Computed values

Q: What does r²SCAN+rVV10 give for CaMg₄Te₅ (I4̄)?
A: The mass that the first step gives off as Te is 65.8 %.

Q: What does r²SCAN+rVV10 give for CaMg₃Te₄ (P4/mmm)?
A: The mass that the first step gives off as Te is 61.4 %.